formula; space group; theory; remark; onset of direct absorption at 1 per μm [eV]; theoretical onset above band gap [eV]; onset of direct absorption at 10 per μm [eV]; direct absorption at 589 nm [per μm]; efficiency of an ideal solar cell 0.5 μm thick by direct absorption [%]
Mg₂H₃F; Cmcm; r²SCAN shifted to the HSE06 gap; -; 6.11; 0.75; 6.70; 0.00; 0.0
KDyW₂O₈; C2/c; r²SCAN shifted to the HSE06 gap; 4f levels left out; 5.31; 0.14; 5.44; 0.00; 0.0
C₄H₈CuN₂O₆; P2₁/c; r²SCAN+rVV10 shifted to the HSE06 gap; -; 4.38; 0.06; 4.88; 0.00; 0.0
C₇H₆AuCl₃N₂; Cc; r²SCAN+rVV10 shifted to the HSE06 gap; -; 2.84; 0.23; 2.87; 0.00; 5.9
Tl2SrPaBr8; P2/m; r²SCAN+rVV10 shifted to the HSE06 gap; -; 4.62; 1.35; 6.02; 0.00; 0.2
Pb₂(HF₂)F₃; Cmcm; r²SCAN shifted to the HSE06 gap + spin-orbit coupling; -; 5.10; 0.17; 5.31; 0.00; 0.0
Cs₂Pb(SeO₃)₂; R3̄m; r²SCAN shifted to the HSE06 gap; -; 4.80; 0.51; 5.21; 0.00; 0.0
Rb₂Na₄P₆O₁₈·6H₂O; P1̄; r²SCAN shifted to the HSE06 gap; -; 7.67; 0.61; 8.86; 0.00; 0.0
PbMgSn₂Cl₈; P2/m; r²SCAN shifted to the HSE06 gap + spin-orbit coupling; -; 3.28; 0.12; 3.62; 0.00; 2.3
bismuth oxyiodate; Pca2₁; r²SCAN+rVV10 shifted to the HSE06 gap; -; 3.86; 0.32; 4.51; 0.00; 0.1
CsSH; I4/m; r²SCAN+rVV10 shifted to the HSE06 gap; -; 4.73; 0.17; 5.33; 0.00; 0.0
NaSr₂NpO₆; P2₁/c; r²SCAN shifted to the HSE06 gap; -; 3.27; 0.09; 4.39; 0.00; 1.6
BiAlO3; P4mm; r²SCAN shifted to the HSE06 gap + spin-orbit coupling; -; 3.13; 0.51; 4.02; 0.00; 2.5
K₂AgI₃; Pnma; r²SCAN+rVV10 shifted to the HSE06 gap; -; 3.79; 0.04; 4.43; 0.00; 0.3
Cs₃W₂Cl₉; P6₃/mmc; r²SCAN+U+rVV10 shifted to the HSE06 gap; -; 3.26; 0.08; 3.47; 0.00; 2.4
LuYO₃; P6₃/mmc; r²SCAN shifted to the HSE06 gap; -; 5.29; 0.48; 6.45; 0.00; 0.0
NaPb₂ICl₄; C2/m; r²SCAN shifted to the HSE06 gap + spin-orbit coupling; -; 2.85; 0.12; 3.14; 0.00; 5.9
Li₃AuS₂; Ibam; r²SCAN shifted to the HSE06 gap; -; 3.37; 0.57; 3.83; 0.00; 2.3
C15H12O2S; P-1; r²SCAN+rVV10 shifted to the HSE06 gap; -; 3.78; 0.07; 3.80; 0.00; 0.3
TlNF; P21/c; r²SCAN+rVV10 shifted to the HSE06 gap; -; 4.38; 0.07; 4.50; 0.00; 0.0
Cs₂RbPuCl₆; P2₁/c; r²SCAN+rVV10 shifted to the HSE06 gap; -; 6.04; 2.29; 6.31; 0.00; 0.0
Cs₂ReBr₄Cl₂; C2/m; r²SCAN+rVV10 shifted to the HSE06 gap; -; 3.00; 0.11; 3.11; 0.00; 3.6
YAlTiO5; Pbam; r²SCAN shifted to the HSE06 gap; -; 5.47; 0.26; 5.71; 0.00; 0.0
C18H48GeSi3Sn; R3; r²SCAN+rVV10 shifted to the HSE06 gap; -; 5.65; 0.17; 5.90; 0.00; 0.0
cesium tetrafluorobromate; C2/c; r²SCAN shifted to the HSE06 gap; -; 5.59; 0.20; 6.73; 0.00; 0.0
SrICl; P21/m; r²SCAN+rVV10 shifted to the HSE06 gap; -; 5.49; 0.14; 5.77; 0.00; 0.0
CdGaBrCl₄; C2/m; r²SCAN+rVV10 shifted to the HSE06 gap; -; 4.51; 0.25; 5.52; 0.00; 0.0
Cs₃RhBr₆; C2/m; r²SCAN+rVV10 shifted to the HSE06 gap; -; 3.30; 0.14; 4.09; 0.00; 1.9
Pb3(SeO3)2I2; C2/c; r²SCAN shifted to the HSE06 gap + spin-orbit coupling; -; 3.24; 0.08; 3.49; 0.00; 2.5
RbCaP₃O₉; P6̄c2; r²SCAN shifted to the HSE06 gap; -; 8.29; 1.33; 9.02; 0.00; 0.0
NiCo2AsO6; R3; r²SCAN+U shifted to the HSE06 gap; -; 4.01; 0.01; 4.04; 0.00; 0.0
ScAmO₃; Pnma; r²SCAN shifted to the HSE06 gap; -; 2.97; 0.10; 3.08; 0.00; 4.9